La3Ni8B6 (Fmmm)
functional: GGA-PBE
max. atomic spin moment ms: 0.000 μB

AgCrO2 (C2/m, monoclinic), -3% biaxial strain in the (100) plane
functional: optB88-vdW
max. atomic spin moment ms: 2.553 μB

Mn2CrO4 (C2/c, monoclinic)
functional: GGA-PBEsol
max. atomic spin moment ms: 4.103 μB

La3FeAl2O9 (P4/mmm, tetragonal), +1% biaxial strain in the (110) plane
functional: GGA-PBEsol
remark: doubtful
max. atomic spin moment ms: 2.094 μB

MnNiV4O12 (C2, monoclinic)
functional: PBE+U
max. atomic spin moment ms: 4.560 μB

MnCr2O4 (I4_1md, tetragonal), +3% biaxial strain in the (100) plane
functional: r²SCAN
max. atomic spin moment ms: 4.399 μB

RbMgFeF6 (Imma, orthorhombic)
functional: PBE+U
max. atomic spin moment ms: 4.430 μB

NaCrO2 (C2/m, monoclinic)
functional: AM05+U
max. atomic spin moment ms: 2.878 μB